Computed values

| Crystal | Space group | Case | Theory | Remark | Result |
|---|---|---|---|---|---|
| uncovered amorphous InGaZnO₄ | - | band of the rock of CH3 bonded to Al (mixed with the rock of CH3 bonded to Ga; the highest in wavenumber of 4 such; one mode per cell) at the reacting site before the step AlMe2* → AlMe* + Me* (earlier: AlMe3 monomer dissociates at its bond to Me), 1.2 nm² supercell | rev-vdW-DF2 | such values missed their lab check in r2SCAN+rVV10; one small patch, and a learned potential made the glass | ν̃_harm 713 cm^-1 |
| alpha-quartz SiO₂ | P3₂21, #154 | Ag substituting for Si (Ag_Si), μ_tot(q = -2) = 1 μB, μ_tot(q = -3) = 0 μB, q = -3 in a metastable atomic configuration | DD-r²SCAN | an unsure charge correction; one vibration describes it poorly; such values missed their lab check | S (q = -2, from the q = -3 geometry) 81; effective phonon energy ħΩ in charge state -2, along the -2/-3 configuration coordinate 23 meV; S (q = -3, from the q = -2 geometry) 41; effective phonon energy ħΩ in charge state -3, along the -2/-3 configuration coordinate 33 meV; full width at half maximum of the emission band at 0 K for electron capture at charge -2 0.52 eV; free-to-bound emission linewidth at 0 K (hole capture in charge state -3) 0.52 eV |
| Al2 As1 Sb1 | P4̄m2, #115 | Ge substituting for Al (Ge_Al), ordered alloy, elemental reference states for all atomic chemical potentials | r²SCAN+rVV10 with HSE06 band edges | not checked against measurements | formation energy with the Fermi level at midgap 1.15 eV; thermodynamically stable charge state at E_F = E_VBM + E_g/2 1 e |
| gaseous CF2ClI | - | name: chlorodifluoroiodomethane | binary-encounter-Bethe (BEB) theory on Hartree-Fock orbitals with an ωB97M-V threshold | this method missed its lab check | peak total electron-impact ionisation cross-section 10.6 Å² |
| the aqueous cleavage of the Si-N bond of SiF3-N(CH3)2 (a cluster model of SiCN) by water (helped by H3PO4) | - | 3 further explicit waters, etchant at 1 mol/L, associative path | ωB97M-V/C-PCM//B3LYP-D4 | this method missed its lab check | ΔG(separated reactants → adduct IM3) at 25 °C -49.4 kJ mol⁻¹; relative Gibbs energy of the post-reaction complex (25 °C, separated reactants as zero) -86.1 kJ mol⁻¹ |
| hydroxylated α-Al₂O₃(0001) slab bearing 15.3 bridging OH per square nanometer of surface | - | band of the O-H stretch of weakly hydrogen-bonded OH bonded to two Al (the lower in wavenumber of 2 such; 2 modes per cell) at the reacting site after the step Ru(chd)(CO)3 → Ru(chd)(CO)2* + CO (chd = 1,3-cyclohexadiene), 1.4 nm² supercell | r²SCAN+rVV10 | not checked against measurements; the product may have lower forms | IR intensity per cell from the dynamic dipole normal to the surface 120 km/mol |
| In₂O₃ with an amorphous structure | - | In atom (neighbours O at 2.08, 2.09, 2.17, 2.20, 2.25 and 2.42 Å; nearest metal In at 3.07 Å; 2.6 Å from the defect) at interstitial H (charge +1; as a hydroxyl; nearest metals In at 2.5 Å, In at 2.6 Å, In at 2.7 Å, In at 2.8 Å and In at 2.9 Å) | HSE06 on r²SCAN geometries | such values missed their lab check, which had only other elements; a learned potential made the glass | C_Q(¹¹⁵In) 282 MHz; η_Q 0.81 |
| amorphous In-Ga-Zn oxide (In:Ga:Zn = 3:1:1) | - | H atom (neighbours In at 1.92 Å (which has 5 O), In at 2.01 Å (5 O); nearest O at 2.64 and 2.66 Å) at an O vacancy holding one H (charge +1; as H on metal; the missing O was bonded to 3 In and 1 Zn; nearest metals In at 2.1 Å, In at 2.2 Å, Zn at 2.6 Å, In at 2.7 Å and Zn at 2.9 Å) | HSE06 on r²SCAN geometries | such values missed their lab check, which had only other elements; a learned potential made the glass; the sign means little, as η is near 1 | nuclear quadrupole coupling constant C_Q of ²H 0.030 MHz; η_Q 0.90 |
| 4H-SiC | P6₃mc, #186 | complex formed by N substituting for C and As substituting for Si (N_C–As_Si), most stable configuration of each charge state | HSE06 | not checked against measurements | min eig(P_ij), elastic dipole tensor, q = +1, E_F − E_VBM = 0 (positive for expansion) -3.1 eV; middle eigenvalue of the elastic dipole tensor, charge state +1, E_F at the valence band maximum (positive for lattice expansion) 1.9 eV; largest principal value of the elastic dipole tensor in charge state +1 with the Fermi level at the VBM (positive for lattice expansion) 14.1 eV |
| Ta segregated to a substitutional site at the Σ5 (310)[001] STGB in fcc Cu | - | 0.20 nm² of GB area per Ta atom, stretched perpendicular to the GB plane at 0 K, in-plane lattice parameters fixed, bicrystal of 40 sites, 3.6 Å minimum width, GBs 12 Å apart, strain measured from the undoped bicrystal length, tension taken as positive | r²SCAN | - | stress along the loading direction at 0% strain -1.6 GPa; stress along the loading direction at 3% strain 4.2 GPa; stress along the loading direction at 6% strain 9.5 GPa; stress along the loading direction at 9% strain 13.6 GPa; stress along the loading direction at 12% strain 16.8 GPa; stress along the loading direction at 15% strain 19.2 GPa |
| Si(111), each top Si atom capped by one F, after adsorption of 6.9 F nm⁻² | - | surface unit cell of 1.15 nm² | r²SCAN+rVV10 | a rebuilt layer, which a real surface needn't reach | mean QTAIM (Bader) atomic charge in the starting surface, surface Si subsequently bonded to 1 added F 0.29 e; mean Bader charge of surface Si bonded to 1 added F, after modification 0.98 e; mean Si–Si back-bond length before modification, for back bonds that stay intact, surface Si bonded to 1 of the added F 2.347 Å; ⟨d(Si–Si)⟩ of the intact back bonds after modification for surface Si bonded to 1 of the added F atoms 2.358 Å |
| aqueous Ge–Ge bond scission in the Ge model cluster GeH₂(GeH₃)–GeH₃ by HF | - | 2 additional explicit water molecules, 1 M etchant, direct pathway without adduct formation | ωB97M-V/C-PCM//B3LYP-D4 | this method missed its lab check | ΔG_RC relative to isolated reactants (T = 25 °C) 40.6 kJ mol⁻¹; Gibbs free energy of the transition state (Ge–F formation, Ge–Ge cleavage and 3 H transfers) relative to the separated reactants at 25 °C 199.7 kJ mol⁻¹; relative Gibbs energy of the post-reaction complex (25 °C, separated reactants as zero) 39.4 kJ mol⁻¹ |
| bare (001) surface of monoclinic HfO₂ | - | F atom (bonded to Xe) of intact adsorbed XeF2, coverage = 0.95/nm2 | r²SCAN ΔSCF on r²SCAN+rVV10 geometries | its lab check passed, but had no case like this; the surface is metastable, as it has a lower form; at best metastable, as a reacted form is lower; less sure, as electrons probably drifted into a level that the hole pulls down | F 1s core ionization energy (relative to the vacuum level of the surface with no adsorbate, calibrated using one experimental peak) 690.55 eV |
| a Si dangling bond (backed by two C and one N) with Al in place of the Si near the interface of nitrided SiO2 on 4H-SiC(11-20) | - | 0.7 Å into the 4H-SiC from interface 2 | HSE06 | one site in one model; this method missed its lab check | A_iso(C1̄3) at the site of maximum spin density, q = +1 96.8 MHz |
| adsorbate-free hexagonal La₂O₃(0001) | - | etch step CH3F(g) → CH3 (on 1 O) + F (on 3 La), with the surface's La-O formed (CH3F breaking its C-F bond), 1.20 nm² supercell | r²SCAN+rVV10 | - | ZPE correction to E_a (adsorbed state → TS) -0.06 eV; vibrational zero-point correction to the saddle-point energy relative to the infinitely separated reactants -0.03 eV; zero-point energy correction to the adsorption energy prior to reaction 0.03 eV; ZPE correction to the reaction energy (separated reactants → product) 0.04 eV |
| Cr(NH₃)(H₂O)₅²⁺ (aq) | - | oct., mult. = 5 | B3LYP-D4/C-PCM with no outer waters | - | bond length r(O-H) at the H bearing the most positive charge 0.972 Å; zero-point energy correction 413.4 kJ mol⁻¹; chromium coordination number (CN) 6 |
| amorphous-phase LaAlO₃ | - | reaction Al-O + H2O → Al-OH + H-O of one molecule with one Al-O bond, at one 1.76 Å bond picked for a low transition state and for a low product, with the attacked Al bonded to 4 O, and the leaving O to 2 Al and 1 La at angles of 95° and 121° to the bond | PBE0-D3(BJ) on r²SCAN+rVV10 geometries | barely checked against measurements; a learned potential made the glass; other bonds change too; probably about 0.2 eV too low, to judge by coupled cluster on molecules; the search is unsure in glasses with a metal; the attacked bond doesn't fully break; the energy may include a settling of the glass | ΔE‡ (relative to the separated gas molecule and glass) -0.39 eV |
| N1 Ta2 | P3̄1m, #162 | La substituting for Ta (La_Ta) | optB86b-vdW on r²SCAN geometries | not checked against measurements | solution energy of La relative to bulk La and bulk Ta 2.87 eV |
| interstitial H near the interface of SiO2 on the polar faces of Al0.25Ga0.75N | - | 1.0 Å into the amorphous SiO2 from interface 1, the metal face, (0001), of Al0.25Ga0.75N against SiO2, bonded to 1 O at charge +1, bonded to 1 Ga at charge -1 | HISS | one site in one model; shallow levels aren't counted | equilibrium charge state with E_F = E_VBM of Al₀.₂₅Ga₀.₇₅N 1 e; charge state with the lowest formation energy for E_F at the CBM of Al₀.₂₅Ga₀.₇₅N -1 e |
| protonolysis reaction Ti(OH)Cl₃(g) + H₂O(g) → Ti(OH)₂Cl₂(g) + HCl(g) | - | - | transition-state theory with Eckart tunneling on PW6B95-D3(BJ)//ωB97X-D3(BJ) | the same calculation in ωB97M-V missed its lab check on rates | log₁₀ of the second-order rate constant (cm³ molecule⁻¹ s⁻¹) in the infinite-pressure limit at 100 °C -19.8; log₁₀ of the second-order rate constant (cm³ molecule⁻¹ s⁻¹) in the infinite-pressure limit at 200 °C -18.6; log₁₀ of the second-order rate constant (cm³ molecule⁻¹ s⁻¹) in the infinite-pressure limit at 300 °C -17.8; log₁₀ of the second-order rate constant (cm³ molecule⁻¹ s⁻¹) in the infinite-pressure limit at 400 °C -17.1 |
| amorphous In-Ga oxide (In:Ga = 1:5) | - | Ga atom (bonded to 4 O; 2.79 Å from the defect) at interstitial H (charge +1; as a hydroxyl; nearest metals Ga at 2.2 Å, Ga at 2.5 Å, In at 2.6 Å, Ga at 2.8 Å and Ga at 3.0 Å) | LAK on r²SCAN geometries | such values missed their lab check; a learned potential made the glass; the sign means little, as η is near 1 | ⁷¹Ga NMR quadrupolar coupling parameter C_Q 12.8 MHz |
| otherwise H-covered GaN(0001), strained by −1.5% in its plane | - | reaction NH3(g) + CH3* → NH2* + CH4(g) (exchange with a surface group; the molecule's H atom bonds to the surface group's C atom, and the rest of the molecule stays on the surface) at a surface Ga atom, H on three top atoms in four, a neighbouring Ga bears H, 1.02 nm² cell | rev-vdW-DF2//r²SCAN+rVV10 | not checked against measurements | transition-state energy relative to the adsorbed state 1.45 eV; ΔE‡ measured from the infinitely separated reactants -0.29 eV; reverse activation barrier measured from the adsorbed final state 0.23 eV |
| a Si dangling bond (backed by two Si and one O) with added CH3 near the interface of SiO2 on Si0.75Ge0.25(001) strained to Si | - | 0.8 Å into the Si0.75Ge0.25 from interface 2 | HISS | one site in one model; shallow levels aren't counted; a lower structure may be missing; its depth differs with its charge | charge state stable throughout the band gap of Si₀.₇₅Ge₀.₂₅ 0.00 e |
| zinc blende AlN with Be on 16.7% of the cation sites and Si on 16.7% of the cation sites | - | stress-free, one quasi-random Al32Be8Si8N48 cell | LDA | not checked against measurements | energy relative to the wurtzite phase 8.3 meV per formula unit |